First-principles data

Fe2S8SiZn3 (P21, #4); hybrid DFT (HSE06); computed minimum direct band gap 2.29 eV
Mg2S2SeZn (Cmc21, #36); hybrid DFT (HSE06); computed minimum direct band gap 3.81 eV